Computed values

Calculations on a surface Pt atom (bonded to H and 9 Pt; 0.1 Å above the adsorbate-free surface's top heavy atom) beside reacted AsH3 (split into As (on Pt) and 3 × H (on Pt)) on pristine Pt(111) (surface coverage 0.94 nm⁻²) with r2SCAN ΔSCF on r2SCAN+rVV10 geometries (remark: its lab check passed, but had no case like this; other products may be lower) yield a binding energy of the Pt 4f7/2 photoemission line (zero at the Fermi level, calibrated using one measured line) of 71.65 eV, a Pt 4f7/2 binding energy shift relative to the substrate peak of 0.59 eV, an initial-state component of the Pt 4f7/2 binding energy shift with respect to the substrate line of 0.12 eV and a Pt 4f7/2 XPS shift due to final-state effects, measured from the substrate's own peak of 0.47 eV.